Q: What does transition-state theory on rev-vdW-DF2//r2SCAN+rVV10 give for MoF6 adsorbed on a full inhibitor layer of bis(dimethylamino)dimethylsilane (bound by SiMe2(NMe2)2 + H* → SiC4H12N* + C2H7N; 2.1 per nm²), less one molecule per cell, on amorphous SiO₂ surface bearing 4.1 OH groups per nm² (slab cell with a surface area of 1.45 nm²) (remark: not checked against measurements; its electronic state is in doubt; one patch of a glass that a learned potential made; the reference layer relaxed to a lower form; the slab has a lower form; with estimated vibrations)?
A: The log10 of the rate constant of molecular desorption in s⁻¹ (250 °C) is 12.7.